* tantalum niobium iron antimonide TaNbFe2Sb2 (Pm): r²SCAN electron effective mass 0.38 m₀
* Zn3PI2Br (Pm): r²SCAN+rVV10 electron effective mass 0.23 m₀
* rubidium niobium iodide Rb2NbI6 (C2/m): r²SCAN+rVV10 electron effective mass 3.80 m₀
* RbCaCdBr5 (C2/c): r²SCAN+rVV10 electron effective mass 0.44 m₀
* nickel hafnium sulfide NiHf2S4 (Cm): r²SCAN electron effective mass 0.83 m₀
* bismuth ruthenium oxide BiRuO4 (P21/c): r²SCAN electron effective mass 1.10 m₀
* Eu2GeSe4 (P21): r²SCAN+rVV10 electron effective mass 1.00 m₀
* francium sodium molybdenum chloride Fr2NaMoCl6 (Fm-3m): r²SCAN+U+rVV10 electron effective mass 1.10 m₀
* lithium arsenide Li3As11 (Cm): r²SCAN electron effective mass 0.31 m₀
* LiGeSbTe3 (P3m1): r²SCAN+rVV10 electron effective mass 0.33 m₀
* potassium silver zirconium sulfide KAg3ZrS4 (P-43m): r²SCAN+rVV10 electron effective mass 0.36 m₀
* lithium gallium nitride Li3GaN2 (Ia-3): r²SCAN electron effective mass 0.36 m₀
* potassium cadmium hydride K3CdH5 (I4/mcm): r²SCAN electron effective mass 0.71 m₀
* strontium manganese oxide SrMn4O8 (C2/m): r²SCAN+U electron effective mass 1.80 m₀
* bismuth scandium oxide BiScO4 (P2/c): r²SCAN electron effective mass 0.44 m₀
* cesium tantalum chloride CsTaCl6 (C2/c): r²SCAN+rVV10 electron effective mass 4.40 m₀
* barium manganese neptunium oxide BaMnNpO5 (C2/c): r²SCAN+U electron effective mass 2.30 m₀
* barium gallium antimonide Ba3GaSb3 (Cmce): r²SCAN+rVV10 electron effective mass 0.52 m₀
* Fr2RbRuF6 (Fm-3m): r²SCAN electron effective mass 15.00 m₀
* manganese rhenium fluoride MnReF6 (R-3): r²SCAN+U electron effective mass 13.00 m₀
* silver zinc gallium fluoride AgZnGaF6 (P-31c): r²SCAN electron effective mass 0.50 m₀
* C4H32N2O20P4Zn (P-1): r²SCAN+rVV10 electron effective mass 0.73 m₀
* potassium neptunium plutonium chloride KNpPuCl6 (P-31c): r²SCAN+rVV10 electron effective mass 21.00 m₀
* strontium nickel fluoride Sr2NiF6 (P42/mnm): r²SCAN+U electron effective mass 26.00 m₀